[rev-vdW-DF2] amorphous InGaZnO4 slab bearing 6.9 OH per square nanometer of surface, band of the Ga-O stretch of OH bonded to Ga (the lower in wavenumber of 2 such; one mode per cell) at the reacting site before the step O-H* + SiMe3(NMe2) → O-SiMe3* + HNMe2, slab model with a cell area of 1.2 nm² (remark: not checked against measurements; one small patch, and a learned potential made the glass): infrared band strength per cell for out-of-plane polarisation = 9.1 km/mol
[rev-vdW-DF2] α-cristobalite SiO2(101) with a single-silanol density of 4.9 nm⁻², band of the O-H stretch of hydrogen-bonded OH bonded to Ge (mixed with the O-H stretch of hydrogen-bonded OH bonded to Si; the lower in wavenumber of 2 such; one mode per cell) at the reacting site before the step Ge-O-H* + HfCl4 → Ge-O-HfCl3* + HCl (earlier: GeCl4 binds at O-H and loses Cl as HCl, then H2O replaces the grafted group's Cl with OH, releasing HCl (three times)), slab model with a cell area of 1.6 nm²: average length of the stretching bonds = 0.998 Å